Within r²SCAN, SrGe4O9 [#150] is found to have a rms displacement along one axis at 0 K (Sr) of 0.049 Å, a rms displacement along one axis at 0 K (Ge) of 0.036 Å and a rms displacement along one axis at 0 K (O) of 0.057 Å.